Calculated properties

1. Al(CH3)3 adsorbed on Mo(110) precovered with 5.3 Cl per nm², 1.12 nm² cell: rev-vdW-DF2 (remark: an adsorbed state may be short-lived) Δφ on adsorption -0.39 eV, highest harmonic wavenumber of the adsorbate 3009 1/cm